First-principles data

[GGA-PBEsol] ordered ZnS0.75Se0.25 in P3m1, #156, neutral zinc vacancy defect (site 2 of 4), pure-element reservoirs, 32-atom supercell (remark: doubtful: it includes the strain energy of another functional's geometry): E_form = 3.79 eV
[r²SCAN] Sc4YN5 in C2/m, #12, neutral nitrogen vacancy defect (next to 4 Sc and 2 Y), pure-element reservoirs, 50-atom supercell: E_form = 3.72 eV
[GGA-PBE] Rh2Ni3Al10 in P4/mmm, neutral Ni-on-Rh antisite, 30-atom cell, from the pure elements (remark: doubtful: it includes the strain energy of another functional's geometry): E_form = 0.74 eV
[GGA-PBEsol] NbS in P-3m1, neutral S vacancy, 36-atom cell, Nb-rich: E_form = 0.73 eV
[optB88-vdW] HfReSi in P31m, #157, neutral hafnium vacancy defect, pure-element reservoirs, 27-atom supercell (remark: doubtful: it includes the strain energy of another functional's geometry): E_form = 4.76 eV
[r²SCAN] wurtzite InN in P63mc, neutral C interstitial, 36-atom cell, In-rich: E_form = 4.30 eV
[GGA-PBEsol] BaSrTi2O6 in P4mm, neutral Ti vacancy (site 1 of 2), 30-atom cell, from the pure elements: E_form = 14.96 eV
[r2SCAN+rVV10] SrIrP in P213, #198, neutral iridium vacancy defect, pure-element reservoirs, 24-atom supercell (remark: doubtful: it includes the strain energy of another functional's geometry): E_form = 1.88 eV
[GGA-PBEsol] Ga5Al2As7 in Cm, neutral As vacancy (site 2 of 7), 42-atom cell, from the pure elements: E_form = 3.09 eV
[PET-OMAD-S+D3(BJ) (machine-learned potential)] Ga2AlAs3 in P1, #1, neutral gallium antisite on the aluminum site (site 1 of 2), pure-element reservoirs, 24-atom supercell: E_form = 0.18 eV
[r²SCAN] Y3Pd4 in R-3, #148, neutral interstitial nitrogen, 28-site supercell, μ_Y at the Y-rich limit: E_form = -0.67 eV
[MACE-MPA-0 (machine-learned potential)] ordered Hf0.5Zr0.5Mo2 in F-43m, #216, neutral molybdenum antisite on the hafnium site, pure-element reservoirs, 24-atom supercell: E_form = 1.68 eV